Compound	Space group	Functional	Remark	Result
PbHf3O8	Immm	DFT-HSE06	-	computed smallest direct band-gap energy E_g,dir 3.10 eV; theoretical density 9.35 g/cc; energy above the convex hull of competing phases 45 meV/atom
Cs2 Hg2 Mg1 Te4	C2/c, monoclinic	r2SCAN+rVV10	-	enthalpy of formation -0.82 eV per atom
FeCo6Pt3	C2/m	DFT-r2SCAN	-	mean atomic volume 12.5 Å³ per atom
Gd1 K1 S2	R-3m, rhombohedral	DFT-HSE06	the magnetic order is undecided	highest magnetic moment on any atom 6.99 μB; magnetization 0.00 T; magnetic energy difference ΔE = E_other − E_FM (lowest-energy other order) -1 meV per magnetic atom